Calculated properties

r2SCAN run on hexagonal GaMn4SiC2 (space group P-6m2, No. 187) finished: mean Bader charge (Mn) = 0.82 e, mean Bader charge (Ga) = -0.27 e, mean Bader charge (Si) = -0.36 e, mean Bader charge (C) = -1.32 e